Calculated properties

With DFT (r2SCAN), we obtain for the Mg-In-Sn compound Mg2InSn3 [P4/mmm] an absorption of a small sphere in water (400 to 700 nm) of 6.5 μm²/μm³ and an absorption of a small sphere in water (700 to 1350 nm) of 1.7 μm²/μm³.
With r2SCAN+rVV10, we obtain for C15H10N2O [P-1] an electron density of states mass of 8.6 m_e, an effective density of conduction states at 300 K of 6.3e+20 per cm³, a distance to the next conduction band of 0.08 eV, a hole mass of 10 m_e, a hole density of states mass of 7.7 m_e and an effective density of valence states at 300 K of 5.3e+20 per cm³.
Calculations on gold gallium chromium sulfide (AuGaCr4S8) [F-43m] with DFT (r2SCAN) yield a bulk over shear modulus of 2.40, a longitudinal sound speed of 5.60 km/s, a transverse sound speed of 2.90 km/s, a mean sound speed of 3.25 km/s, a Debye temperature of 367 K and a minimum lattice thermal conductivity of 0.92 W/(m K).
Calculations on uranium chromium phosphide (UCr6P4) [Pmmn] with DFT (r2SCAN) yield a mean Bader charge (U) of 1.46 e, a mean Bader charge (Cr) of 0.71 e and a mean Bader charge (P) of -1.43 e.
Calculations on barium iridium palladium germanide (Ba2IrPdGe) [P4/nmm] with DFT (r2SCAN) yield a calculated band gap of 0.00 eV.
With DFT (r2SCAN), we obtain for hafnium cobalt germanide (HfCo6Ge6) [P6/mmm] a reflectance (450 nm) of 47 %, a reflectance (550 nm) of 46 %, a reflectance (633 nm) of 45 % and a reflectance (650 nm) of 45 %.
Calculations on the Ba-Rh-Ga compound BaRh2Ga [R-3m] with DFT (r2SCAN) yield a permittivity at 633 nm (ε1) of 0.88 and a permittivity at 633 nm (ε2) of 12.
With r2SCAN+U, we obtain for cesium calcium uranium bromide (CsCaUBr6) [P-31c] a distance to the next valence band of its spin of 0.00 eV and a distance to the valence top of the other spin of 2.59 eV.